Calculated properties

## gaseous BiOCl, name: chlorooxobismuth
binary-encounter-Bethe (BEB) theory on Hartree-Fock orbitals with an ωB97M-V threshold results
remark: this method missed its lab check
σ$_{max}$ (total electron-impact ionization): 8.91 Å²

## reaction Ru(acac)3(g) → Ru(s) + 9/2 C2H4(g) + 6 CO(g) + 3/2 H2(g), acac: acetylacetonate
optB88-vdW//rev-vdW-DF2 results
remark: this method missed its lab check, putting depositions too far uphill
electronic energy of reaction: 9.79 eV
Δ$_{r}$G at 200 °C, p$_{i}$ = 1 bar for every gas: 0.53 eV
Δ$_{r}$G at 300 °C, p$_{i}$ = 1 bar for every gas: -1.17 eV
Δ$_{r}$G at 400 °C, p$_{i}$ = 1 bar for every gas: -2.86 eV

## In on Al's site near the interface of Al2O3 on As-terminated In0.5Ga0.5As(001), interface 1 (upper In$_{0.5}$Ga$_{0.5}$As(001), As-terminated, against Al$_{2}$O$_{3}$) + 0.4 Å into a-Al$_{2}$O$_{3}$, site with 4 bonded O
HSE06 hybrid DFT results
remark: one site in one model; one charge is only metastable; the glass itself may hold the carrier; includes a wider rearrangement of the stack; not converged with the cell's size; this method missed its lab check
E(0/-1) − E$_{V}$, with E$_{V}$ of In$_{0.5}$Ga$_{0.5}$As: 0.69 eV
trap level (0/-1) below E$_{C}$ of In$_{0.5}$Ga$_{0.5}$As: -0.17 eV
(0/-1) charge transition level above the a-Al$_{2}$O$_{3}$ VBM: 4.74 eV
separation between the amorphous Al$_{2}$O$_{3}$ conduction-band edge and the 0/-1 trap level, E$_{C}$ − E$_{t}$: 0.70 eV

## post-reaction complex of the ligand exchange SnH$_{3}$Cl + AlH$_{3}$ → SnH$_{4}$ + AlH$_{2}$Cl in the gas phase, multiplicity: singlet
ωB97X-D3(BJ) results
Al–Cl distance (bond formed in the reaction): 2.14 Å
Mayer bond order of the new Al–Cl bond made by the reaction: 1.02